r2SCAN meta-GGA predicts that B2ErIrRu2 (space group Cmmm, No. 65) has an average volume per atom of 13 Å³/atom.